Computed values

Q: What does optB86b-vdW give for AuCd2GaO4 in I-42m, tetragonal (remark: doubtful: it includes the strain energy of another functional's geometry)?
A: The formation energy is -1.07 eV per atom.

Q: What does MACE-MPA-0 (machine-learned potential) give for Zr2Co2Sn in Cmmm (remark: without LO-TO splitting)?
A: The highest zone-center phonon frequency is 228 cm⁻¹.

Q: What does PET-OMat-S (machine-learned potential) give for Ti6HfNb2In3 in Cmmm, orthorhombic (+1.2% (001) biaxial strain) (remark: without LO-TO splitting)?
A: The highest zone-center phonon frequency is 232 cm⁻¹.

Q: What does r2SCAN give for ordered Ga0.5Al0.5As in Pmm2, orthorhombic (in the unit cell of GaAlP2) (remark: without LO-TO splitting)?
A: The highest zone-center phonon frequency is 425 cm⁻¹.